DFT results

aqueous reaction in which the HO2⁻ anion oxidizes the germanium–tin bond of the GeSn model cluster GeF3-SnH3, explicit solvation by 3 extra waters, 1 molar etchant, oxidation in more than one elementary step / r2SCAN-D4/SMD//B3LYP-D4 (remark: this method missed its lab check; no saddle was found, so a constrained structure stands in for it) / free energy of the second transition state (formation of the Ge–O bond) relative to the isolated reactants at 25 °C: 18.5 kJ mol⁻¹